Simulation summary

SG4 run on Au₂Ga₄Sc₃ [C2/m, no. 12] finished: DOS within ~0.2 eV of E_F = 0.513 states/eV per atom